DFT (PBEsol) run on C1 Na1 O5 Pu1 (P63/mmc) (remark: without LO-TO splitting) finished: highest zone-center phonon = 1467 cm-1
SevenNet-l3i5 (machine-learned potential) run on Al5 Co4 Pt1 (P4/mmm) finished: shear modulus (Hill average) = 65.55 GPa, Young's modulus (Hill average) = 175.8 GPa, elastic constant C11 = 238.6 GPa, elastic constant C12 = 153.2 GPa, elastic constant C13 = 159.4 GPa, elastic constant C33 = 236.3 GPa
DFT (PBEsol) run on Fe5 Ni1 Pt6 (Immm) (remark: not the ground state) finished: density of states within about 0.4 eV of the Fermi level = 0.849 states/eV per atom, spin polarisation near the Fermi level = -34.09 %, largest spin moment on one atom = 3.008 μB
SevenNet-l3i5 (machine-learned potential) run on CaTiP2O8 (C2/m), +3.6% biaxial strain in the (100) plane finished: energy relative to the unstrained cell = 16.08 meV/atom, mean in-plane stress, positive in tension = 5.236 GPa
optB88-vdW+U run on Au1 Bi3 O6 (P2/m) finished: electron effective mass = 1.11 m_e
rev-vdW-DF2 run on As2 Se5 (C2/m), with the lattice vectors of As2Te5 finished: mean distance to the nearest neighbour = 2.556 Å, mean distance from the Se site to its first shell of neighbours = 2.659 Å
r2SCAN meta-GGA run on Mg5BeNiSe8 (Immm) finished: formation energy = -1.01 eV/atom
MACE-MPA-0 (machine-learned potential) run on Ni3 Pd2 Rh1 (P4/mmm) finished: elastic constant C44 = 117.5 GPa, Poisson's ratio (Hill average) = 0.313, longitudinal speed of sound in a polycrystal = 5.312 km/s, transverse speed of sound in a polycrystal = 2.773 km/s, elastic Debye temperature = 392.1 K
DFT (PBEsol) run on Fe1 N1 (F-43m), with the lattice vectors of ZnN finished: mean distance to the nearest neighbour = 1.957 Å, mean distance from the Fe site to its 4 nearest neighbours = 1.957 Å
DFT (PBEsol) run on As4 Cs1 N3 O6 (P6/mmm) finished: electron effective mass = 0.43 m_e
r2SCAN+rVV10 run on Ca3 In2 O6 (I4/mmm) finished: onset of strong absorption (10 per μm) = 4.290 eV, reflectance at 589 nm = 12.15 %, refractive index at 589 nm = 2.070, extinction coefficient at 589 nm = 0.000, refractive index at 193 nm = 2.394, extinction coefficient at 193 nm = 0.877
DFT (PBEsol) run on Nb4 Sc1 (C2/m) (remark: without LO-TO splitting) finished: highest zone-center phonon = 208 cm-1
MACE-MPA-0 (machine-learned potential) run on Fe4 Ga1 In3 Mn8 (Pm-3m) (remark: without LO-TO splitting) finished: highest zone-center phonon = 246 cm-1
PET-OMat-S (machine-learned potential) run on Cr5 Nb1 (Cmmm) finished: formation energy = 0.09 eV/atom
r2SCAN+rVV10 run on Hf1 O6 Si1 Zr1 (P3m1) finished: calculated band gap = 2.86 eV
MS0 run on Pt3 Re1 Sc2 Si4 (P-4m2) finished: density of states within about 0.2 eV of the Fermi level = 0.397 states/eV per atom